According to DFT (r2SCAN), brittle cleavage along a (111) sheet of Cr solutes occupying Ir lattice sites in iridium (space group Fm-3m, No. 225) (Cr areal density 3.91 nm⁻², i.e. 1 per 4 in-plane primitive cells, uncharged cell, interlayer spacing 2.22 Å at the cut) (remark: this method missed its lab check; r2SCAN probably overstates the clean faces' magnetism) has a change in the relaxed work of separation per Cr atom (its segregation energy from the crystal to the new surface, negative if it embrittles) of 0.28 eV and a relative change in the relaxed work of separation (from the pure crystal's) of 3.5 %.
At the PBEsol on rescaled r2SCAN geometries level, cleavage through a sheet of Cr on Ru sites in the (0001) plane of Ru (space group P63/mmc) (3.95 Cr per nm² or 1 per 4 primitive cells of the plane, neutral cell, cut between atomic planes 2.13 Å apart) (remark: the same calculation in r2SCAN missed its lab check; may be of another magnetic state) shows a change in the relaxed work of separation per Cr atom (its segregation energy from the crystal to the new surface, negative if it embrittles) of 0.20 eV and a relative change in the relaxed work of separation (from the pure crystal's) of 2.1 %.